Computed values

Crystal & Space group & Case & Functional & Remark & Result \\
\hline
AlGa2BiN4 & Aem2 & - & r2SCAN-L & - & reciprocal of the direction-averaged inverse hole effective mass 1.407 m_e \\
Nb2MnFeIr2Al2 & P-4m2 & -0.75% biaxial strain in the (001) plane & DFT (LDA) & - & average volume per atom 14 Å^3/atom \\
SnZnCdO4 & Pmma & uniaxial ε_[001] = -3%, ε⊥ = 0 & optB88-vdW & - & CBM effective mass 0.17 m_e \\
vacancy-ordered double perovskite Rb2SeBr6 & - & [111] axis strained uniaxially by +1.2% & DFT (r2SCAN) & doubtful & reciprocal of the direction-averaged inverse hole effective mass 1.139 m_e \\
Ni5PtFe2 & Cmmm & +1% biaxial strain parallel to (001) & WC & - & theoretical VBM–CBM gap 0.0 eV \\
GaV3 & P6_3/mmc & - & hybrid DFT (HSE06) & - & average volume per atom 14 Å^3/atom \\
Ga2BaSe4 & Cccm & +2.25% (010) biaxial strain, out-of-plane dimension fixed & DFT (LDA) & - & theoretical minimum direct band gap 1.926 eV \\
ScGa3C3 & P63/mmc & - & HSE12s & - & theoretical minimum direct band gap 2.590 eV; reciprocal of the direction-averaged inverse hole effective mass 0.368 m_e \\
Cu2ZrS3 & P21/m & - & DFT (LDA) & doubtful: it relaxed to a cell whose proportions differ from the given one's by over 8% & CBM effective mass 0.80 m_e \\
InRbAs & C2/m & - & TM & - & E_f -0.4 eV per atom \\
SnGa4Sb2Te & Fmm2 & +2.4% (001) biaxial strain, out-of-plane dimension fixed & MACE-MPA-0 (machine-learned potential) & - & strain-induced change in total energy 9.487 meV per atom; direction-averaged in-plane stress σip (positive for tension) 1.979 GPa \\
Y2CaSrO8 & Cm & - & DFT-PBEsol & - & N(E) within ~0.4 eV of EF 0.889 states/eV per atom \\
Ga2Ir2Fe2TiZr & P-4m2 & - & hybrid DFT (HSE06) & doubtful: it includes the strain energy of another functional's geometry & E_f -0.6 eV per atom \\
Ti6C3S2 & C2/m & -1% biaxial strain parallel to (100) & HSEsol & - & theoretical VBM–CBM gap 0.0 eV \\
AuAgCaSiTe3Se & P1 & - & GW (G₀W₀@PBE) & - & theoretical VBM–CBM gap 1.9 eV \\
RuPdMgGe2 & I-4m2 & - & DFT-PBEsol & - & density 7.367 g/cm^3; mean NN distance 2.571 Å; lattice parameter a 4.100 Å; length of lattice vector c 10.11 Å; average Mg-site bond length (16 nearest neighbors) 3.198 Å \\
Nb3CaBa2O9 & P-3m1 & - & PBEsol+DMFT & - & largest screened d-shell local moment in the paramagnetic phase 0.172 μB; largest instantaneous d-shell magnetic moment 1.493 μB; effective mass enhancement 1.220 \\
W6Ni7 & R-3m & +1.5% biaxial strain in the (0001) plane, other dimensions held & MEAM (force field) & - & strain-induced change in total energy 155.6 meV per atom; direction-averaged in-plane stress σip (positive for tension) 1.017 GPa \\
Cs4RbKSb2 & P-6m2 & - & PET-MAD-S 1.6 (machine-learned potential) & - & average volume per atom 53 Å^3/atom \\
TaYMgBaO6 & F-43m & - & DFT (r2SCAN) & - & average volume per atom 13 Å^3/atom \\
In2AgNi2 & P3m1 & - & DFT (r2SCAN) & - & E_f -0.1 eV per atom \\
Ir2AlGa & Fm-3m & - & hybrid DFT (HSE06) & - & average volume per atom 14 Å^3/atom \\
Sr2AsI & R-3m & - & GLLB-SC & - & reciprocal of the direction-averaged inverse hole effective mass 0.807 m_e \\
Ca4Al4P4CN3 & I4mm & - & DFT-PBEsol & - & E_f -0.5 eV per atom \\
CdPd7 & Fm-3m & +1.2% biaxial strain parallel to (110) & HISS & - & N(E) within ~0.2 eV of EF 0.953 states/eV per atom; strain-induced change in total energy 2.174 meV per atom; direction-averaged in-plane stress σip (positive for tension) 1.696 GPa \\
Sc4Ca2SrO9 & R32 & - & DFT-PBEsol & - & CBM effective mass 1.37 m_e \\
Sn3In3SrBa2H3 & R3 & - & DFT (r2SCAN) & - & average volume per atom 26 Å^3/atom \\
NiGe & F-43m & - & BEEF-vdW & - & E_f 0.3 eV per atom \\
Rb2Sn2PBi & P3m1 & - & DFT-PBEsol & - & B0 25 GPa \\
Ba6SSe3Te2 & C2/m & - & DFT (r2SCAN) & - & theoretical VBM–CBM gap 2.1 eV \\
SnSc2MgN4 & Pmm2 & - & r2SCAN+SOC & - & E_f -1.2 eV per atom \\
ZnPbS2 & I-42d & - & hybrid DFT (HSE06) & doubtful: it relaxed to a cell whose proportions differ from the given one's by over 8% & theoretical VBM–CBM gap 1.9 eV \\